According to r2SCAN meta-GGA, VAl₃O₆ (space group Cm, no. 8) has an electron effective mass of 2.09 m_e.

At the GAM level, Sn substituting for In in Np2Ni2In (space group P4/mbm) (1 in 6) (remark: not the ground state) shows a density of states within about 0.4 eV of the Fermi level of 2.529 states/eV per atom, a spin polarisation near the Fermi level of 76.12 %, a net spin moment of the cell of 49.86 μB and a largest spin moment on one atom of 3.976 μB.

At the DFT (PBEsol) level, a neutral Pd-on-Al antisite in BaPdZnAl (space group R3m) (32-atom cell) shows a density of states within about 0.4 eV of the Fermi level of 0.676 states/eV per atom.

At the GW (G0W0 from r2SCAN) level, P substituting for N (site 1 of 4) in InAl3N4 (space group P21) (1 in 16) shows a computed widest gap near the Fermi level of 3.655 eV and a computed gap between filled and empty levels of 3.655 eV.

At the r2SCAN+D3(BJ)+SOC level, neutral Cu on the Al site in Al₂Cu₂AgPt₃ (space group Pmmm, no. 47) (supercell of 32 atoms) shows a density of states within about 0.4 eV of the Fermi level of 0.238 states/eV per atom.

At the r2SCAN+D3(BJ)-ATM level, the (110) surface of Rh3Cu7 (space group C2/m) (7.0 Å film) shows a density of states within about 0.2 eV of the Fermi level of 0.975 states/eV per atom.

At the r2SCAN meta-GGA level, a (0001) slab of Al₂Cu₂Ni (≈10-Å-thick layer, indices in the ordered crystal's lattice basis) shows a density of states within about 0.2 eV of the Fermi level of 0.595 states/eV per atom.

At the HSE06 hybrid DFT level, a (010) film of MnB4 (about 11 Å thick, with Ga for the outermost B) (remark: doubtful) shows a work function of 4.2 eV.